Calculated properties

m-ZrO2, Ta_Zr–Cl_O pair, charge -2, on the O site with 3 Zr at 2.05 to 2.16 Å, atom: Ta with 5 O at 2.02 to 2.22 Å, 1 Cl at 2.46 Å and 1 Zr at 2.71 Å, part of the defect by HSE06 ΔSCF on r²SCAN geometries (remark: such values missed their lab check, which had only other elements; the frozen core may make Ta's shifts 10 to 20% too large) => Ta 4f core-level binding energy shift relative to substitutional Ta on the Zr site in charge state +1 -4.96 eV
monoclinic HfO2, Ta_Hf–Si_Hf pair, charge +1, atom: Ta with 7 O at 1.96 to 2.24 Å, part of the defect by HSE06 ΔSCF on r²SCAN geometries (remark: such values missed their lab check, which had only other elements; the frozen core may make Ta's shifts 10 to 20% too large) => Ta 4f core-level binding energy shift relative to substitutional Ta on the Hf site in charge state +1 -0.40 eV
HfZrO4 (hafnium zirconium oxide) (space group Pc), H_i–Ta_Hf pair, polar orthorhombic phase, Hf and Zr in alternate (001) planes, charge 0, atom: Ta with 1 H at 1.78 Å and 7 O at 1.99 to 2.23 Å, part of the defect by PBEsol ΔSCF on r²SCAN geometries (remark: such values missed their lab check, which had only other elements; the frozen core may make Ta's shifts 10 to 20% too large) => Ta 4f core-level binding energy shift relative to substitutional Ta on the Hf site in charge state +1 -0.73 eV
TaC(001)/m-HfO2(001)/TaC(001) stack, Ta atom (bonded to 5 C at 2.14 to 2.33 Å; 2.2 Å from the defect's centre; in the electrode's outer plane) at an O vacancy (2.1 Å into the monoclinic HfO2(001) from the electrode's outer plane) in a stack by LAK ΔSCF on r²SCAN geometries (remark: atoms' shifts narrowly missed their lab check; one small model of the interface; the stack has a lower, rebuilt form; atoms move off their sites) => EB(Ta 4f, with defect) − EB(Ta 4f, same atom without defect) -0.09 eV